DFT results

We ran HSE06+D3(BJ) on C17H22B10 (space group P-1) (at 1.5 GPa) and found that its computed band gap is 2.47 eV.
When Au4Pd4Ge (space group I4/mmm) is calculated with DFT (LDA), the computed band gap is 0.00 eV.
When CsRbOsO4 (space group I-4) is calculated with DFT-r2SCAN, the computed band gap is 1.68 eV.
When SnSi4 (space group I-4m2) ((001) in-plane biaxial strain of -1%) is calculated with DFT-HSE06, the computed band gap is 0.83 eV.
When C4H10N2S4 (space group P21/c) (P = 8 GPa) is calculated with HSE06+D3(BJ), the computed band gap is 0.00 eV.
We ran DFT-HSE06 on ScAuIn5 (space group P4/mmm) and found that its computed band gap is 0.00 eV.
We ran DFT-HSE06 on PbClI (space group P4/nmm) and found that its computed band gap is 3.48 eV.
We ran evGW0@r²SCAN on Tl2MnSnTe4 (space group I-42m) (biaxially strained by +2% in the (001) plane, cell otherwise fixed) and found that its computed band gap is 1.31 eV.
We ran TM on KMn2Cl7 (space group Cmmm) (remark: not the ground state) and found that its computed band gap is 0.35 eV.
We ran r²SCAN+rVV10 on InBi4Se7 (space group P-3m1) (-1% biaxial strain in the (0001) plane) and found that its computed band gap is 0.00 eV.
We ran HSE12 on IrNiFe2Ag3 (space group Cm) and found that its computed band gap is 0.00 eV.
When O3-NaScO2 (space group R-3m) is calculated with DSH, the computed band gap is 7.62 eV.
We ran DFT-HSE06 on HgZn2SeTe2 (space group P3m1) and found that its computed band gap is 0.65 eV.
When SrBaZr2O6 (space group P4/mmm) is calculated with HSE06@PBE, the computed band gap is 5.11 eV.
When La2Rh2PdGa3 (space group Amm2) is calculated with EV93, the computed band gap is 0.00 eV.
We ran vdW-DF-cx on Ir2Ga5 (space group C2/c) and found that its computed band gap is 0.00 eV.
We ran DD-r²SCANH on C4H6N4O3S2 (space group P-1) ((100) in-plane biaxial strain of -1%) and found that its computed band gap is 6.13 eV.
When Hg6STe5 (space group P3m1) is calculated with DFT-HSE06, the computed band gap is 0.00 eV.
When Rb2LaInTe4 (space group P2/m) is calculated with vdW-DF-cx (remark: doubtful: the gap is so narrow that the bands may be crossed or inverted), the computed band gap is 0.04 eV.
We ran DFT-HSE06 on Hf3C2 (space group P4/mbm) and found that its computed band gap is 0.00 eV.
When MgMnSi (space group P4/nmm) (+1.2% uniaxial strain along [001]) is calculated with DFT-HSE06, the computed band gap is 0.00 eV.
We ran DFT-HSE06 on Mg4LaAl3 (space group P4/mmm) (cell parameters taken from Mg4LaGa3) and found that its computed band gap is 0.00 eV.
When Ca3Ag2Sn2As4 (space group P-3m1) ((0001) in-plane biaxial strain of +0.5%) is calculated with DFT-HSE06, the computed band gap is 0.00 eV.
We ran HSEsol+SOC on TaCo (space group Pmma) (on the lattice of TaIr) and found that its computed band gap is 0.00 eV.
We ran DFT-r2SCAN on Cu2SiSe3 (space group Cm) (Imm2 ordering) and found that its computed band gap is 0.00 eV.
We ran PBEsol+U on TaV2MoO6 (space group R3) and found that its computed band gap is 0.00 eV.
We ran r²SCAN0 on C22H14N2 (space group P21/c) (P = 1 GPa) and found that its computed band gap is 3.60 eV.
We ran DFT-HSE06 on LiZrCoSi (space group P-43m) and found that its computed band gap is 0.00 eV.
We ran DFT-r2SCAN on CrCo3 (space group Pmmm) and found that its computed band gap is 0.00 eV.
When Ag2ZnSiSSe3 (space group Cm) ((001) in-plane biaxial strain of +2.4%) is calculated with DFT-HSE06, the computed band gap is 1.83 eV.
We ran HSEsol on PbZnBiH (space group P3m1) and found that its computed band gap is 0.00 eV.
We ran r²SCAN+SOC on Rh5Fe (space group P4/mmm) (P = 15 GPa) (remark: not the ground state) and found that its computed band gap is 0.00 eV.